{"compound": "Cs4HfS4", "space_group": "I-42m", "method": "r²SCAN+rVV10", "distance between the nearest hafnium and sulfur atoms [angstrom]": 2.39, "distance between the nearest cesium and sulfur atoms [angstrom]": 3.50}
{"compound": "Ba2SrI6", "space_group": "P-62m", "method": "r²SCAN+rVV10", "calculated direct gap Eg^dir [eV]": 3.18, "calculated band gap with SOC [eV]": 2.85}
{"compound": "Cd4Te3S", "space_group": "Pmn21", "method": "r²SCAN+rVV10", "energy above hull (E_hull) [meV atom⁻¹]": 14, "cohesive energy of the solid [eV/atom]": 2.56, "calculated density [g/cm3]": 5.62, "ΔHf (incl. SOC) [eV/atom]": -0.564}
{"compound": "Ba₂HO₆Ru", "space_group": "Cm", "method": "HSE06 hybrid DFT", "magnitude of the largest Ru magnetic moment within atomic spheres [Bohr magnetons]": 0.45, "magnitude of the largest O magnetic moment within atomic spheres [Bohr magnetons]": 0.14}